HSE run on c-In₂O₃, N at the O position, charge +2, spin 1/2, about C1 symmetry, nucleus: In with 5 O at 2.14 to 2.19 Å and 1 N at 2.29 Å, 2.29 Å from the atom with the most spin (remark: the isotropic part lacks core polarization) finished: isotropic part of the ¹¹⁵In hyperfine interaction = -105 MHz, ¹¹⁵In anisotropic HF coupling A_aniso (A∥ = A_iso + 2A_aniso) = 2.50 MHz